Relaxed structures from a DFT study of S on Si's site at the 30° Shockley partial in Si (Fd-3m)

They can include metastable forms and reference structures, such as a clean host or a free molecule. Learned potentials proposed many of the starting structures, and made any amorphous part.

The defect in the dipole's cell (SSi575, charge +2), relaxed in r2SCAN:
576
Lattice="20.5541 -18.8822 0.9265 19.5229 18.8822 -0.7957 0 0 15.3992" pbc="T T T"
Si 11.991 9.03 -0.32
Si 27.564 9.826 -0.264
Si 16.498 5.89 -0.152
Si 25.379 6.671 -0.175
Si 25.361 9.019 -0.184
Si 14.231 9.81 -0.204
Si 14.258 12.179 -0.183
Si 16.549 3.534 -0.086
Si 23.226 3.53 -0.071
Si 23.17 5.882 -0.125
Si 18.724 6.667 -0.124
Si 18.707 9.024 -0.14
Si 20.93 9.804 -0.135
Si 20.941 12.16 -0.106
Si 23.16 12.946 -0.132
Si 16.499 12.955 -0.123
Si 23.196 15.302 -0.066
Si 21.018 2.741 -0.047
Si 16.561 15.319 -0.046
Si 18.805 16.102 -0.019
Si 12.379 -0.409 0.14
Si 18.912 -0.395 0.082
Si 14.55 0.391 0.067
Si 21.117 0.388 0.061
Si 12.422 -2.777 0.266
Si 25.753 -2.749 0.252
Si 28.087 -6.656 0.401
Si 10.288 -6.036 0.436
Si 10.285 -3.727 0.436
Si 30.325 -3.436 0.438
Si 30.325 -5.832 0.501
Si 8.048 -6.725 0.556
Si 5.879 -2.775 0.67
Si 32.602 -2.7 0.806
Si 5.954 -0.394 0.849
Si 3.789 0.408 0.941
Si 39.564 -0.413 1.066
Si 37.371 0.386 1.135
Si 4.063 2.762 1.162
Si 6.332 3.53 1.243
Si 32.809 -0.344 1.311
Si 6.376 5.894 1.318
Si 33.064 3.658 1.547
Si 33.144 5.986 1.466
Si 8.625 6.648 1.517
Si 30.878 2.853 1.643
Si 28.692 6.723 1.613
Si 28.685 9.06 1.633
Si 10.874 9.841 1.576
Si 9.186 -0.626 1.716
Si 10.948 2.695 1.68
Si 13.134 5.881 1.679
Si 26.499 5.896 1.739
Si 15.356 9.031 1.734
Si 13.172 3.517 1.761
Si 26.543 3.544 1.793
Si 19.841 5.881 1.81
Si 15.366 6.669 1.757
Si 22.058 6.663 1.801
Si 22.038 9.016 1.787
Si 17.588 9.811 1.78
Si 24.253 9.798 1.751
Si 24.255 12.146 1.775
Si 17.607 12.172 1.808
Si 19.838 12.95 1.827
Si 28.812 -0.389 1.944
Si 24.474 0.39 1.941
Si 17.678 2.746 1.862
Si 24.346 2.743 1.854
Si 19.896 3.527 1.868
Si 19.89 15.307 1.9
Si 22.114 16.104 1.882
Si 15.595 -0.397 2.041
Si 22.269 -0.4 1.977
Si 11.245 0.368 2.037
Si 17.8 0.394 2.004
Si 17.942 -16.133 2.114
Si 20.18 -15.312 2.062
Si 20.176 -3.532 2.112
Si 15.725 -2.751 2.128
Si 22.394 -2.752 2.118
Si 20.239 -12.959 2.154
Si 22.473 -12.177 2.166
Si 15.834 -12.138 2.22
Si 15.825 -9.789 2.231
Si 22.485 -9.817 2.196
Si 18.043 -9.019 2.194
Si 24.719 -9.04 2.243
Si 18.016 -6.666 2.179
Si 24.705 -6.679 2.221
Si 13.57 -5.901 2.244
Si 20.234 -5.887 2.17
Si 13.526 -3.548 2.192
Si 26.896 -3.53 2.217
Si 26.938 -5.893 2.299
Si 9.17 -2.886 2.328
Si 29.122 -2.712 2.3
Si 30.864 0.608 2.288
Si 29.199 -9.851 2.4
Si 11.384 -9.062 2.351
Si 11.376 -6.723 2.372
Si 31.447 -6.658 2.46
Si 6.943 -5.957 2.5
Si 6.962 -3.619 2.546
Si 33.693 -5.896 2.652
Si 33.743 -3.525 2.729
Si 7.256 0.364 2.697
Si 36.016 -2.781 2.817
Si 2.72 -0.409 2.858
Si 0.528 0.396 2.913
Si 36.298 -0.43 3.049
Si 34.137 0.373 3.147
Si 7.476 2.705 3.151
Si 34.231 2.744 3.33
Si 32.022 6.71 3.438
Si 9.746 3.433 3.536
Si 9.751 5.825 3.476
Si 29.782 6.028 3.545
Si 11.99 9.031 3.53
Si 29.792 3.723 3.557
Si 11.986 6.649 3.576
Si 14.227 9.818 3.645
Si 27.58 9.811 3.587
Si 14.316 2.738 3.728
Si 27.653 2.763 3.713
Si 16.493 5.886 3.699
Si 23.18 5.882 3.724
Si 18.719 6.667 3.726
Si 25.39 6.674 3.674
Si 18.706 9.024 3.708
Si 25.367 9.023 3.665
Si 20.931 9.805 3.715
Si 14.25 12.19 3.667
Si 20.947 12.162 3.741
Si 23.169 12.948 3.716
Si 16.495 12.95 3.738
Si 27.69 0.397 3.844
Si 21.025 2.743 3.802
Si 16.543 3.528 3.767
Si 23.233 3.528 3.778
Si 16.552 15.308 3.817
Si 23.217 15.306 3.778
Si 18.791 16.101 3.838
Si 18.954 -0.393 3.919
Si 25.517 -0.401 3.914
Si 14.437 0.388 3.949
Si 21.159 0.39 3.9
Si 21.261 -16.118 3.989
Si 23.509 -15.321 4.014
Si 19.056 -2.747 4.027
Si 12.225 -0.427 4.047
Si 16.894 -15.297 4.062
Si 23.574 -12.963 4.095
Si 16.926 -12.944 4.123
Si 19.145 -12.163 4.089
Si 19.148 -9.807 4.116
Si 21.372 -9.029 4.119
Si 21.35 -6.673 4.103
Si 16.904 -5.888 4.106
Si 23.576 -5.897 4.131
Si 16.848 -3.535 4.052
Si 23.522 -3.541 4.065
Si 12.415 -2.773 4.123
Si 25.742 -2.748 4.105
Si 25.818 -12.188 4.16
Si 12.514 -9.834 4.24
Si 25.841 -9.821 4.182
Si 14.715 -9.022 4.169
Si 14.693 -6.673 4.157
Si 28.082 -9.042 4.298
Si 28.088 -6.662 4.25
Si 10.245 -5.916 4.294
Si 30.328 -5.845 4.348
Si 10.225 -3.555 4.301
Si 30.34 -3.457 4.287
Si 8.046 -6.726 4.408
Si 5.919 -2.794 4.513
Si 6.133 -0.432 4.635
Si 32.623 -2.738 4.656
Si 3.925 0.39 4.744
Si 30.929 0.608 4.737
Si 32.979 -0.409 5.036
Si 39.498 -0.414 4.958
Si 37.307 0.392 5.028
Si 4.076 2.754 4.997
Si 6.341 3.519 5.074
Si 6.383 5.886 5.159
Si 33.123 3.621 5.267
Si 33.147 5.954 5.332
Si 30.93 2.861 5.382
Si 8.629 6.645 5.362
Si 10.872 9.84 5.427
Si 10.919 2.68 5.545
Si 13.124 5.87 5.532
Si 28.694 6.722 5.513
Si 28.689 9.058 5.506
Si 13.156 3.502 5.616
Si 26.545 3.547 5.641
Si 26.498 5.897 5.596
Si 15.358 6.663 5.606
Si 22.062 6.663 5.648
Si 15.353 9.027 5.58
Si 22.038 9.015 5.636
Si 17.588 9.802 5.63
Si 24.253 9.795 5.601
Si 24.251 12.143 5.63
Si 28.978 -0.365 5.697
Si 17.685 2.747 5.709
Si 24.347 2.744 5.71
Si 19.902 3.529 5.717
Si 19.844 5.884 5.658
Si 17.612 12.16 5.656
Si 19.842 12.947 5.674
Si 19.899 15.304 5.741
Si 22.126 16.104 5.722
Si 15.631 -0.398 5.846
Si 17.827 0.395 5.824
Si 24.441 0.391 5.836
Si 20.187 -15.316 5.936
Si 22.244 -0.401 5.856
Si 17.964 -16.122 5.963
Si 20.24 -12.959 6.006
Si 22.469 -12.171 6.02
Si 22.488 -9.812 6.047
Si 18.042 -9.019 6.046
Si 18.015 -6.667 6.034
Si 20.232 -5.887 6.022
Si 13.533 -3.553 6.041
Si 20.174 -3.533 5.965
Si 15.73 -2.752 5.97
Si 22.39 -2.753 5.971
Si 11.088 0.348 5.987
Si 15.83 -12.144 6.057
Si 15.827 -9.797 6.083
Si 24.722 -9.033 6.095
Si 24.713 -6.67 6.071
Si 13.576 -5.906 6.086
Si 26.948 -5.881 6.146
Si 26.913 -3.514 6.063
Si 29.149 -2.696 6.134
Si 29.199 -9.855 6.249
Si 11.39 -9.075 6.175
Si 11.382 -6.735 6.171
Si 31.443 -6.66 6.314
Si 9.144 -2.878 6.307
Si 6.937 -5.962 6.356
Si 6.944 -3.625 6.425
Si 33.688 -5.902 6.516
Si 33.732 -3.535 6.597
Si 35.994 -2.773 6.673
Si 2.782 -0.409 6.655
Si 0.591 0.395 6.72
Si 7.09 0.391 6.65
Si 36.155 -0.411 6.934
Si 9.142 -0.624 6.96
Si 33.951 0.414 7.045
Si 7.441 2.722 7.02
Si 34.17 2.773 7.173
Si 9.743 5.829 7.33
Si 32.029 6.717 7.278
Si 9.727 3.441 7.392
Si 29.848 3.547 7.387
Si 29.832 5.906 7.39
Si 11.982 6.648 7.427
Si 11.99 9.028 7.379
Si 27.569 9.821 7.438
Si 16.498 5.89 7.546
Si 25.384 6.668 7.527
Si 25.365 9.017 7.517
Si 14.23 9.808 7.495
Si 14.258 12.176 7.514
Si 27.844 0.417 7.635
Si 14.329 2.738 7.573
Si 27.66 2.762 7.561
Si 16.549 3.534 7.614
Si 23.236 3.53 7.632
Si 23.174 5.882 7.576
Si 18.724 6.668 7.577
Si 18.706 9.024 7.561
Si 20.93 9.804 7.565
Si 20.941 12.16 7.593
Si 16.501 12.946 7.58
Si 23.16 12.946 7.568
Si 16.565 15.304 7.65
Si 23.195 15.302 7.633
Si 25.632 -0.398 7.733
Si 21.024 2.742 7.655
Si 18.805 16.1 7.68
Si 21.294 -16.119 7.838
Si 12.378 -0.41 7.839
Si 18.913 -0.395 7.781
Si 14.55 0.39 7.767
Si 21.118 0.388 7.761
Si 16.865 -15.314 7.898
Si 23.531 -15.323 7.861
Si 23.583 -12.964 7.938
Si 19.136 -12.168 7.937
Si 16.84 -3.533 7.904
Si 23.529 -3.535 7.913
Si 19.048 -2.747 7.879
Si 16.916 -12.957 7.964
Si 25.825 -12.194 8.004
Si 19.149 -9.811 7.964
Si 25.844 -9.825 8.029
Si 14.709 -9.027 8.017
Si 21.373 -9.028 7.969
Si 14.684 -6.678 8.009
Si 21.355 -6.671 7.952
Si 16.894 -5.887 7.957
Si 23.581 -5.892 7.98
Si 12.422 -2.778 7.965
Si 25.755 -2.747 7.951
Si 12.498 -9.819 8.098
Si 28.083 -9.042 8.147
Si 28.085 -6.662 8.101
Si 10.292 -6.045 8.137
Si 10.287 -3.733 8.136
Si 30.324 -3.449 8.14
Si 30.321 -5.84 8.2
Si 8.05 -6.729 8.256
Si 5.878 -2.776 8.371
Si 32.594 -2.724 8.521
Si 5.953 -0.395 8.549
Si 3.789 0.407 8.639
Si 39.558 -0.415 8.763
Si 37.369 0.391 8.813
Si 4.059 2.762 8.864
Si 6.329 3.529 8.945
Si 32.813 -0.383 8.975
Si 6.375 5.893 9.018
Si 33.11 3.61 9.144
Si 33.142 5.945 9.182
Si 8.625 6.647 9.217
Si 28.703 6.715 9.313
Si 28.691 9.053 9.335
Si 10.873 9.837 9.276
Si 9.187 -0.628 9.416
Si 10.947 2.694 9.379
Si 30.909 2.867 9.355
Si 13.134 5.88 9.378
Si 26.508 5.894 9.441
Si 15.356 9.03 9.434
Si 24.254 9.797 9.45
Si 13.171 3.516 9.46
Si 26.562 3.543 9.498
Si 19.842 5.881 9.51
Si 15.365 6.668 9.456
Si 22.059 6.663 9.501
Si 22.038 9.015 9.487
Si 17.588 9.809 9.483
Si 24.256 12.145 9.474
Si 17.607 12.17 9.511
Si 19.838 12.949 9.527
Si 28.823 -0.384 9.643
Si 24.477 0.39 9.64
Si 17.679 2.746 9.561
Si 24.359 2.744 9.559
Si 19.898 3.527 9.567
Si 19.891 15.305 9.597
Si 22.115 16.103 9.582
Si 15.595 -0.398 9.741
Si 22.27 -0.399 9.677
Si 11.245 0.368 9.736
Si 17.8 0.394 9.703
Si 17.974 -16.123 9.784
Si 20.194 -15.317 9.774
Si 20.245 -12.96 9.847
Si 20.177 -3.532 9.812
Si 15.725 -2.752 9.828
Si 22.395 -2.751 9.817
Si 22.473 -12.176 9.866
Si 15.825 -12.149 9.9
Si 15.826 -9.801 9.929
Si 22.487 -9.817 9.895
Si 18.041 -9.02 9.891
Si 24.72 -9.039 9.943
Si 18.016 -6.667 9.879
Si 24.706 -6.678 9.921
Si 13.571 -5.903 9.943
Si 20.234 -5.886 9.869
Si 13.527 -3.55 9.892
Si 26.897 -3.53 9.917
Si 26.938 -5.892 9.998
Si 9.171 -2.888 10.027
Si 29.121 -2.709 9.995
Si 30.885 0.607 9.959
Si 29.198 -9.853 10.1
Si 11.392 -9.076 10.056
Si 11.38 -6.734 10.076
Si 31.447 -6.662 10.158
Si 6.944 -5.959 10.2
Si 6.962 -3.621 10.245
Si 33.696 -5.912 10.357
Si 33.744 -3.546 10.425
Si 7.257 0.363 10.396
Si 36.014 -2.788 10.507
Si 2.721 -0.41 10.558
Si 0.53 0.395 10.607
Si 36.297 -0.436 10.724
Si 34.137 0.366 10.814
Si 7.476 2.704 10.851
Si 34.229 2.739 11.009
Si 32.032 6.695 11.129
Si 9.746 3.433 11.236
Si 9.751 5.825 11.176
Si 11.991 9.03 11.23
Si 29.82 3.717 11.254
Si 29.79 6.023 11.252
Si 11.986 6.649 11.276
Si 14.23 9.812 11.347
Si 27.581 9.809 11.285
Si 14.316 2.738 11.427
Si 27.672 2.763 11.428
Si 16.493 5.885 11.398
Si 23.181 5.881 11.423
Si 18.72 6.665 11.426
Si 25.392 6.674 11.372
Si 18.706 9.022 11.409
Si 25.368 9.023 11.365
Si 20.93 9.805 11.414
Si 14.253 12.182 11.37
Si 20.947 12.162 11.44
Si 23.169 12.948 11.415
Si 16.494 12.953 11.441
Si 27.691 0.396 11.54
Si 21.026 2.742 11.501
Si 16.543 3.527 11.466
Si 23.235 3.528 11.476
Si 16.55 15.316 11.512
Si 23.218 15.305 11.478
Si 18.792 16.099 11.537
Si 18.954 -0.393 11.619
Si 25.518 -0.4 11.613
Si 14.437 0.388 11.648
Si 21.159 0.39 11.599
Si 21.267 -16.119 11.695
Si 16.893 -15.3 11.723
Si 23.513 -15.321 11.725
Si 19.056 -2.747 11.726
Si 12.225 -0.427 11.746
Si 23.576 -12.962 11.794
Si 16.927 -12.947 11.801
Si 19.145 -12.164 11.779
Si 19.148 -9.808 11.812
Si 21.372 -9.029 11.817
Si 21.35 -6.673 11.802
Si 16.903 -5.888 11.804
Si 23.576 -5.897 11.83
Si 16.848 -3.536 11.752
Si 23.521 -3.541 11.765
Si 12.415 -2.773 11.822
Si 25.742 -2.747 11.804
Si 25.819 -12.187 11.86
Si 25.842 -9.82 11.882
Si 14.715 -9.023 11.861
Si 14.693 -6.674 11.856
Si 28.088 -6.661 11.95
Si 12.518 -9.846 11.956
Si 28.083 -9.041 11.998
Si 10.245 -5.916 11.992
Si 30.329 -5.846 12.045
Si 10.226 -3.555 11.999
Si 30.334 -3.455 11.982
Si 8.047 -6.726 12.107
Si 5.92 -2.794 12.212
Si 6.135 -0.432 12.335
Si 32.625 -2.754 12.352
Si 3.927 0.39 12.443
Si 30.916 0.595 12.416
Si 32.973 -0.408 12.696
Si 39.508 -0.416 12.655
Si 37.313 0.38 12.701
Si 4.083 2.753 12.701
Si 6.346 3.519 12.776
Si 33.119 3.615 12.932
Si 6.385 5.887 12.859
Si 30.932 2.832 13.11
Si 33.16 5.958 13.054
Si 8.63 6.646 13.062
Si 10.873 9.841 13.127
Si 10.921 2.681 13.244
Si 13.125 5.87 13.232
Si 28.691 6.725 13.208
Si 28.687 9.061 13.207
Si 13.157 3.502 13.315
Si 26.541 3.547 13.339
Si 26.496 5.898 13.296
Si 15.359 6.661 13.307
Si 22.061 6.663 13.346
Si 15.354 9.025 13.282
Si 22.037 9.015 13.335
Si 17.588 9.803 13.33
Si 24.252 9.796 13.299
Si 24.251 12.144 13.329
Si 28.971 -0.37 13.395
Si 17.683 2.747 13.408
Si 24.343 2.743 13.41
Si 19.9 3.528 13.414
Si 19.844 5.882 13.357
Si 17.613 12.162 13.356
Si 19.843 12.948 13.374
Si 19.899 15.305 13.441
Si 22.126 16.104 13.422
Si 15.63 -0.398 13.545
Si 17.827 0.395 13.524
Si 24.44 0.391 13.534
Si 17.947 -16.137 13.622
Si 20.183 -15.311 13.645
Si 22.243 -0.402 13.556
Si 20.238 -12.956 13.698
Si 22.47 -12.171 13.719
Si 15.836 -12.137 13.734
Si 22.486 -9.812 13.746
Si 18.042 -9.019 13.741
Si 18.013 -6.666 13.733
Si 20.231 -5.888 13.721
Si 13.533 -3.552 13.74
Si 20.173 -3.534 13.665
Si 15.73 -2.751 13.669
Si 22.389 -2.754 13.671
Si 11.088 0.349 13.686
Si 15.824 -9.788 13.779
Si 24.721 -9.034 13.794
Si 24.712 -6.671 13.77
Si 13.575 -5.905 13.784
Si 26.947 -5.881 13.845
Si 26.909 -3.515 13.762
Si 29.146 -2.698 13.832
Si 29.199 -9.853 13.949
Si 11.386 -9.066 13.873
Si 11.38 -6.729 13.871
Si 31.442 -6.657 14.014
Si 9.144 -2.876 14.005
Si 6.936 -5.96 14.054
Si 6.944 -3.624 14.124
Si 33.689 -5.907 14.216
Si 33.73 -3.537 14.293
Si 35.984 -2.763 14.37
Si 2.785 -0.409 14.355
Si 0.592 0.396 14.42
Si 7.091 0.393 14.35
Si 36.186 -0.383 14.633
Si 9.142 -0.623 14.66
Si 33.947 0.327 14.739
Si 7.447 2.723 14.721
S 34.174 2.791 14.857
Si 9.744 5.831 15.03
Si 32.013 6.731 14.972
Si 9.731 3.442 15.092
Si 29.832 3.556 15.084
Si 29.82 5.914 15.091
Si 11.983 6.65 15.127
Si 27.841 0.414 15.334
Si 14.329 2.738 15.273
Si 27.647 2.759 15.26
Si 25.627 -0.4 15.432
Si 21.292 -16.12 15.537
Si 16.928 -15.284 15.585
Si 23.532 -15.322 15.561
Si 23.582 -12.963 15.638
Si 19.142 -12.178 15.635
Si 16.839 -3.532 15.604
Si 23.526 -3.537 15.613
Si 19.048 -2.748 15.578
Si 16.891 -12.925 15.661
Si 25.826 -12.192 15.704
Si 19.139 -9.814 15.663
Si 25.845 -9.822 15.729
Si 14.708 -9.024 15.716
Si 21.369 -9.035 15.668
Si 14.682 -6.674 15.709
Si 21.35 -6.675 15.652
Si 16.894 -5.886 15.657
Si 23.579 -5.896 15.679
Si 12.494 -9.804 15.795
Si 28.085 -9.039 15.846
